ZnAl2O4 spinel in Fd-3m, at 12 GPa by HSE06@PBE => computed Eg^dir 6.428 eV